Simulation summary

## selenium disulfide (C2, #5)
r2SCAN+rVV10 results
field gradient Vzz (Se): -64.1 ×10²¹ V/m²
field gradient's asymmetry (Se): 0.32
field gradient Vzz (S): -24.5 ×10²¹ V/m²
field gradient's asymmetry (S): 0.55
quadrupole coupling size (S): 41.2 MHz
highest NQR line (S): 21.6 MHz